G₀W₀@r2SCAN predicts that pyrochlore potassium metatantalate has a calculated difference between the direct and fundamental G0W0 band gaps without excitonic effects of 0.36 eV.

G₀W₀@r2SCAN predicts that LaI3 (space group Cmcm) has a calculated difference between the direct and fundamental G0W0 band gaps without excitonic effects of 0.26 eV.

G₀W₀@r2SCAN predicts that MgH(BH4) (space group I2_12_12_1, no. 24) has a calculated difference between the direct and fundamental G0W0 band gaps without excitonic effects of 0.59 eV.

G₀W₀@r2SCAN gives RhVO4 (space group I41md) a calculated difference between the direct and fundamental G0W0 band gaps without excitonic effects of 0.02 eV.

G₀W₀@r2SCAN predicts that KH2SCl (space group Pmma, no. 51) has a calculated difference between the direct and fundamental G0W0 band gaps without excitonic effects of 0.04 eV.

G₀W₀@r2SCAN gives Li2SrH4 (space group Cmmm, no. 65) a calculated difference between the direct and fundamental G0W0 band gaps without excitonic effects of 0.50 eV.

G₀W₀@r2SCAN gives InSnBr3 (space group Cmcm, no. 63) a calculated difference between the direct and fundamental G0W0 band gaps without excitonic effects of 0.26 eV.

G₀W₀@r2SCAN gives Pb3Mg3(TeO6)(PO4)2 (space group P321, no. 150) a calculated difference between the direct and fundamental G0W0 band gaps without excitonic effects of 0.20 eV.